DFT results

We ran r2SCAN+rVV10 on BiSbTe$_3$ (space group P2/m, no. 10) and found that its G-modulus is 19 GPa and its modulus of elasticity in tension is 47 GPa.
When the (110) surface of Zr3Ta2Ga3C (space group P4/mmm) is calculated with r2SCAN, the E$_{vac}$ − E$_F$ is 4.38 eV.